{"compound": "Cu6LaCa2", "space_group": "P6/mmm", "method": "r2SCAN meta-GGA", "volume per atom [Å3/atom]": 20}
{"compound": "SrSe11O23", "space_group": "Pm", "method": "r2SCAN+rVV10", "volume per atom [Å3/atom]": 15}
{"compound": "CoFeO4H2", "space_group": "P2_1/c", "method": "r2SCAN+U", "volume per atom [Å3/atom]": 8}
{"compound": "ZrPaAs2", "space_group": "R-3m", "method": "r2SCAN meta-GGA", "volume per atom [Å3/atom]": 22}
{"compound": "Sn5Co6Y3", "space_group": "Immm", "method": "DFT (PBE)", "volume per atom [Å3/atom]": 18}
{"compound": "MgLi2As2", "space_group": "P-42_1m", "method": "HSEsol", "volume per atom [Å3/atom]": 20}
{"compound": "Y2GeTe", "space_group": "R-3m", "method": "DFT (PBE)", "volume per atom [Å3/atom]": 28}
{"compound": "Mn5Li7As6", "space_group": "C222", "method": "r2SCAN meta-GGA", "volume per atom [Å3/atom]": 18}
{"compound": "Fe2Sr3SiO8", "space_group": "Pmc2_1", "method": "r2SCAN+U", "volume per atom [Å3/atom]": 13}
{"compound": "ordered Cs0.5K0.5H", "space_group": "P-3m1", "method": "r2SCAN+rVV10", "volume per atom [Å3/atom]": 26}
{"compound": "Ga4IrCoSc", "space_group": "P4/mmm", "method": "r2SCAN meta-GGA", "volume per atom [Å3/atom]": 15}
{"compound": "AlNaTe2", "space_group": "Pna2_1", "method": "HSE06 hybrid DFT", "volume per atom [Å3/atom]": 35}